Computed values

vdW-DF2 gives the (100) surface plane of orthorhombic HfNiSi3 (Cmmm, No. 65) (3.9 Å thick film) a DOS near EF (about ±0.2 eV) of 0.470 states/eV per atom.
SCAN+rVV10 predicts that a (101)-cut slab of NbPd (approximately 9 Å thick, {111} in cubic notation, with cadmium replacing the outermost niobium) has a DOS near EF (about ±0.2 eV) of 0.714 states/eV per atom.
DFT (PBEsol) gives a germanium-for-silicon substitution (Ge_{Si}) in B20 NiSi (P2_13, No. 198) (on 1 of 16 sublattice sites) an energy of substitution of 0.66 eV.
rVV10 predicts that a freestanding sheet of monoclinic BaSbSe2F (P2_1/c, No. 14) (1 monolayer) has an ionization potential of 5.72 eV.
HSE06 hybrid DFT predicts that the (110) surface plane of monoclinic Sc8C2O (C2/m, No. 12) (11.2 Å thick film) has a calculated E_gap of 0.00 eV.
r2SCAN meta-GGA gives H substituting for N (site 2 of 2) in Al8C3N4 (R-3m) (1 in 12) a DOS near EF (about ±0.4 eV) of 0.089 states/eV per atom.
DFT (PBEsol) predicts that triclinic Mg5NiRh5P (P1, No. 1) (two widely spaced dopants) (remark: doubtful: the reference from which the result counts may be unsound) has a pair interaction energy E_int (negative values indicate attraction) of 0.097 eV.
TPSS gives a hafnium-for-zirconium substitution (Hf_{Zr}) (3-fold site) in hexagonal ZrWN2 (P-6, No. 174) (16.7% Hf substitution) a DOS near EF (about ±0.4 eV) of 0.167 states/eV per atom.